Computed values

compound	case	functional	remark	log10 of the equilibrium fractional coverage of the molecular (non-dissociated) precursor state at 250 °C, ignoring its reactions
amorphous HfO$_{2}$ with 6.7 OH per 100 Å² of surface	MoOCl4 adsorbed, 1.19 nm² cell, gas at 10 Pa	transition-state theory on r2SCAN+rVV10	not checked against measurements; includes a rearrangement of the surface; one patch of a glass that a learned potential made	0.0